DFT results

r²SCAN predicts that Co2Ir2SiGe (space group P4/nmm, No. 129) (2 + 2 superlattice) has a theoretical density of 12.94 g/cm^3, a mean nearest-neighbor separation of 2.371 Å, a cell length a of 3.604 Å, a cell parameter along the c axis of 11.92 Å, a mean interatomic distance between silicon and its 9 nearest neighbouring atoms of 2.452 Å and a mean interatomic distance between germanium and its 9 nearest neighbouring atoms of 2.491 Å. r²SCAN+rVV10 gives ZrSeS (space group R-3m, No. 166) (2 + 2 superlattice) a theoretical density of 4.568 g/cm^3, a mean nearest-neighbor separation of 2.608 Å, a cell length a of 3.736 Å, a cell parameter along the c axis of 36.49 Å, a mean interatomic distance between sulfur and its 3 nearest neighbouring atoms of 2.564 Å and a mean interatomic distance between selenium and its 3 nearest neighbouring atoms of 2.697 Å. r²SCAN predicts that Cu2HgSbSe2S2 (space group Cm, No. 8) (2 + 2 superlattice) has a theoretical density of 5.948 g/cm^3, a mean nearest-neighbor separation of 2.370 Å, a cell length a of 11.55 Å, a cell length b of 8.072 Å, a cell parameter along the c axis of 8.062 Å and a β (conventional cell) of 93.90 °. r²SCAN predicts that MoNbCN (space group P-6m2, No. 187) (4 + 4 superlattice) has a theoretical density of 8.288 g/cm^3, a mean nearest-neighbor separation of 2.208 Å, a cell length a of 2.949 Å, a cell parameter along the c axis of 22.86 Å, a mean interatomic distance between nitrogen and its 6 nearest neighbouring atoms of 2.220 Å and a mean interatomic distance between carbon and its 6 nearest neighbouring atoms of 2.226 Å. r²SCAN predicts that SbRh3 (space group Pm-3m) has a theoretical density of 11.81 g/cm^3, a mean nearest-neighbor separation of 2.776 Å, a cell length a of 3.926 Å and a mean interatomic distance between antimony and its 12 nearest neighbouring atoms of 2.776 Å. r²SCAN+D3(BJ) gives PbSnO2 (space group P21/m, No. 11) (2 + 2 superlattice) a theoretical density of 7.928 g/cm^3, a mean nearest-neighbor separation of 2.203 Å, a cell length a of 4.948 Å, a cell length b of 3.922 Å, a cell parameter along the c axis of 7.728 Å and a β (conventional cell) of 91.28 °. HSE06 gives BaSrCaMgCd2Sb2As2 (space group Cm) (2 + 2 superlattice) a theoretical density of 5.217 g/cm^3, a mean nearest-neighbor separation of 2.935 Å, a cell length a of 18.28 Å, a cell length b of 4.483 Å, a cell parameter along the c axis of 14.10 Å and a β (conventional cell) of 90.48 °. r²SCAN predicts that LuY (space group P-3m1, No. 164) (2 + 2 superlattice) has a theoretical density of 7.029 g/cm^3, a mean nearest-neighbor separation of 3.430 Å, a cell length a of 3.590 Å, a cell parameter along the c axis of 11.17 Å, a mean interatomic distance between lutetium and its 12 nearest neighbouring atoms of 3.510 Å and a mean interatomic distance between yttrium and its 12 nearest neighbouring atoms of 3.558 Å. r²SCAN gives ordered Sn0.5Ge0.5O2 (space group Cmmm, No. 65) a theoretical density of 6.593 g/cm^3, a mean nearest-neighbor separation of 1.924 Å, a cell length a of 6.437 Å, a cell length b of 6.551 Å, a cell parameter along the c axis of 3.050 Å and a mean interatomic distance between germanium and its 6 nearest neighbouring atoms of 1.920 Å. r²SCAN predicts that CdMo3 (space group Pm-3n, No. 223) has a theoretical density of 10.22 g/cm^3, a mean nearest-neighbor separation of 2.608 Å, a cell length a of 5.066 Å and a mean interatomic distance between cadmium and its 12 nearest neighbouring atoms of 2.832 Å. r²SCAN predicts that AgCuY2Sr2SeSTe4 (space group Cm, No. 8) (2 + 2 superlattice) has a theoretical density of 5.684 g/cm^3, a mean nearest-neighbor separation of 2.745 Å, a cell length a of 14.46 Å, a cell length b of 4.320 Å, a cell parameter along the c axis of 21.44 Å and a β (conventional cell) of 90.03 °. r²SCAN gives Cd2Hg2SeTe3 (space group P3m1) (4 + 4 superlattice) a theoretical density of 6.662 g/cm^3, a mean nearest-neighbor separation of 2.777 Å, a cell length a of 4.572 Å, a cell parameter along the c axis of 29.95 Å, a mean interatomic distance between cadmium and its 4 nearest neighbouring atoms of 2.801 Å and a mean interatomic distance between mercury and its 4 nearest neighbouring atoms of 2.807 Å. r²SCAN predicts that Pd2Ti2SiGe (space group Pmn21, No. 31) has a theoretical density of 7.507 g/cm^3, a mean nearest-neighbor separation of 2.503 Å, a cell length a of 3.803 Å, a cell length b of 6.378 Å, a cell parameter along the c axis of 7.464 Å and a mean interatomic distance between palladium and its 4 nearest neighbouring atoms of 2.476 Å. r²SCAN predicts that Mn2WVTa4 (space group P4/mmm, No. 123) (2 + 2 superlattice) has a theoretical density of 14.52 g/cm^3, a mean nearest-neighbor separation of 2.689 Å, a cell length a of 3.113 Å, a cell parameter along the c axis of 25.22 Å, a mean interatomic distance between tungsten and its 8 nearest neighbouring atoms of 2.763 Å and a mean interatomic distance between vanadium and its 8 nearest neighbouring atoms of 2.729 Å. r²SCAN gives CdZnCr2Hf4 (space group Pmmm, No. 47) (1 + 1 superlattice) a theoretical density of 11.46 g/cm^3, a mean nearest-neighbor separation of 2.799 Å, a cell length a of 3.269 Å, a cell length b of 6.547 Å, a cell parameter along the c axis of 6.739 Å and a mean interatomic distance between zinc and its 14 nearest neighbouring atoms of 3.101 Å. r²SCAN gives CoTaTi (space group Fmmm, No. 69) a theoretical density of 10.65 g/cm^3, a mean nearest-neighbor separation of 2.547 Å, a cell length a of 5.038 Å, a cell length b of 8.413 Å, a cell parameter along the c axis of 8.471 Å and a mean interatomic distance between titanium and its 15 nearest neighbouring atoms of 2.947 Å. HSE06 gives CuAuCs2Te2 (space group C2/m, No. 12) a theoretical density of 4.797 g/cm^3, a mean nearest-neighbor separation of 2.979 Å, a cell length a of 16.75 Å, a cell length b of 5.787 Å, a cell parameter along the c axis of 5.583 Å and a β (conventional cell) of 90.35 °. r²SCAN predicts that Cr4CoRh (space group Pmma) (2 + 2 superlattice) (remark: doubtful: the cells may be in different spin or electronic states, so their differences needn't come from the stated change) has a theoretical density of 8.616 g/cm^3 and a mean interatomic distance between cobalt and its 16 nearest neighbouring atoms of 2.750 Å. PBEsol predicts that Ta2Te2Se3S3 (space group Pm, No. 6) (1 + 1 superlattice) has a theoretical density of 6.912 g/cm^3, a mean nearest-neighbor separation of 2.527 Å, a cell length a of 5.853 Å, a cell length b of 6.373 Å, a cell parameter along the c axis of 6.120 Å and a β (conventional cell) of 91.07 °. PBEsol predicts that SnNi2Co2U (space group P-4m2, No. 115) (2 + 2 superlattice) has a theoretical density of 11.99 g/cm^3, a mean nearest-neighbor separation of 2.550 Å, a cell length a of 4.873 Å, a cell parameter along the c axis of 6.906 Å, a mean interatomic distance between cobalt and its 6 nearest neighbouring atoms of 2.438 Å and a mean interatomic distance between nickel and its 6 nearest neighbouring atoms of 2.438 Å. HSE06 predicts that TiGeO4 (space group Cmmm) (1 + 1 superlattice) has a theoretical density of 5.195 g/cm^3, a mean nearest-neighbor separation of 1.904 Å, a cell length a of 6.372 Å, a cell length b of 6.405 Å, a cell parameter along the c axis of 2.890 Å and a mean interatomic distance between germanium and its 6 nearest neighbouring atoms of 1.898 Å. r²SCAN gives NiCoPdPt3Ge6 (space group Pm, No. 6) a theoretical density of 11.56 g/cm^3, a mean nearest-neighbor separation of 2.459 Å, a cell length a of 5.012 Å, a cell length b of 3.432 Å, a cell parameter along the c axis of 10.40 Å and a β (conventional cell) of 90.11 °. r²SCAN gives Zr2PtCo3Ge4 (space group P-4m2) a theoretical density of 9.350 g/cm^3, a mean nearest-neighbor separation of 2.428 Å, a cell length a of 3.946 Å, a cell parameter along the c axis of 9.636 Å and a mean interatomic distance between germanium and its 4 nearest neighbouring atoms of 2.339 Å. PBEsol gives Co8RhIr (space group P2/m, No. 10) (1 + 1 superlattice) a theoretical density of 11.38 g/cm^3, a mean nearest-neighbor separation of 2.440 Å, a cell length a of 6.137 Å, a cell length b of 2.542 Å, a cell parameter along the c axis of 7.427 Å and a β (conventional cell) of 105.0 °. PBEsol gives Ni2Pd3Au (space group Cmmm) a theoretical density of 12.79 g/cm^3, a mean nearest-neighbor separation of 2.623 Å, a cell length a of 3.829 Å, a cell length b of 11.40 Å, a cell parameter along the c axis of 3.769 Å and a mean interatomic distance between nickel and its 12 nearest neighbouring atoms of 2.673 Å. r²SCAN gives PdCoLa2Ge4Si2 (space group P4mm, No. 99) (2 + 2 superlattice) a theoretical density of 6.986 g/cm^3, a mean nearest-neighbor separation of 2.540 Å, a cell length a of 4.383 Å, a cell parameter along the c axis of 19.54 Å, a mean interatomic distance between palladium and its 5 nearest neighbouring atoms of 2.479 Å and a mean interatomic distance between cobalt and its 5 nearest neighbouring atoms of 2.356 Å. HSE06+D3 predicts that ordered Ba0.5Sr0.5At2 (space group P-3m1, No. 164) (2 + 2 superlattice) has a theoretical density of 5.567 g/cm^3, a mean nearest-neighbor separation of 3.459 Å, a cell length a of 5.002 Å, a cell parameter along the c axis of 29.32 Å, a mean interatomic distance between strontium and its 6 nearest neighbouring atoms of 3.409 Å and a mean interatomic distance between barium and its 6 nearest neighbouring atoms of 3.509 Å. PBEsol gives GaAlCd4Mg2 (space group Amm2, No. 38) (1 + 1 superlattice) a theoretical density of 6.159 g/cm^3. HSE06 gives Nb2InScO8 (space group P2, No. 3) (1 + 1 superlattice) a theoretical density of 5.541 g/cm^3, a mean nearest-neighbor separation of 1.990 Å, a cell length a of 4.755 Å, a cell length b of 5.789 Å, a cell parameter along the c axis of 5.156 Å and a β (conventional cell) of 90.23 °. PBEsol predicts that Fe7ZrHf (space group Cm, No. 8) (1 + 1 superlattice) has a theoretical density of 9.335 g/cm^3, a mean nearest-neighbor separation of 2.493 Å, a cell length a of 4.758 Å, a cell length b of 8.245 Å, a cell parameter along the c axis of 6.198 Å and a β (conventional cell) of 104.8 °. HSE06 gives MgCd3Se2S2 (space group R3m, No. 160) (4 + 4 superlattice) a theoretical density of 4.568 g/cm^3, a mean nearest-neighbor separation of 2.562 Å, a cell length a of 4.217 Å, a cell parameter along the c axis of 82.66 Å, a mean interatomic distance between sulfur and its 4 nearest neighbouring atoms of 2.550 Å and a mean interatomic distance between selenium and its 4 nearest neighbouring atoms of 2.618 Å. r²SCAN predicts that CuAlPd2 (space group Pmma, No. 51) (2 + 2 superlattice) has a theoretical density of 9.249 g/cm^3, a mean nearest-neighbor separation of 2.572 Å, a cell length a of 4.043 Å, a cell length b of 3.372 Å, a cell parameter along the c axis of 7.990 Å and a mean interatomic distance between copper and its 8 nearest neighbouring atoms of 2.635 Å.